β-Si3N4(0001) with 6.0 NH2 and 6.0 NH per nm², band of the antisymmetric N-H stretch of NH2 bonded to Hf (one mode per cell) at the reacting site before the step N-Hf(NH2)(NMe2)2* + NH3 → N-Hf(NH2)2(NMe2)* + HNMe2 (earlier: Hf(NMe2)4 binds at N-H and loses NMe2 as HNMe2, then NH3 replaces the grafted group's NMe2 with NH2, releasing HNMe2), 1.5 nm² cell | rev-vdW-DF2 | average length of the bonds undergoing the stretching vibration: 1.023 angstrom